DFT results

Compound & Space group & Case & Functional & Remark & ²⁷Al Fermi contact coupling A_iso [MHz] & ²⁷Al anisotropic hyperfine constant b (A∥ = a + 2b) [MHz] \\
\hline
w-aluminum nitride & - & C_N–V_N, charge +3, spin 1/2, about Cs symmetry, nucleus: Al with 3 N at 1.88 to 1.89 Å and 1 C at 1.93 Å, 1.93 Å from the atom with the most spin & r²SCAN on HSE06 geometries & the isotropic part lacks core polarization & -27.4 & -0.14 \\
α-aluminum oxide & R-3c & Ge_Al–V_Al, charge 0, spin 1, about C1 symmetry, nucleus: Al with 6 O at 1.84 to 1.99 Å, 1.87 Å from the atom with the most spin, mean of 2 alike & HSE06 & the ground state is unsure; the isotropic part lacks core polarization & -9.79 & 0.65 \\